When HfZrO4 [Pmmn] (-2% biaxial strain in the (001) plane) is calculated with PBEsol, the distance from Hf to its farthest first-shell neighbor is 2.042 Å and the strain along the (001) plane normal is 0.961 %.